When a Zn atom (bonded to 4 O and 1 H; to 4 O without the defect; 1.99 Å from the defect) at interstitial H (charge -1; as H on metal; nearest metals In at 1.8 Å, Zn at 2.0 Å, Zn at 2.5 Å, Ga at 3.2 Å and Zn at 3.2 Å) in a-InGaZnO4 (cooling rate 270 K/ps) is calculated with HSE06 on r2SCAN geometries (remark: such values missed their lab check; a learned potential made the glass; usually not the lowest form at this charge; includes a lasting rearrangement of the glass), the ⁶⁷Zn NMR quadrupolar coupling parameter C_Q is 27.7 MHz.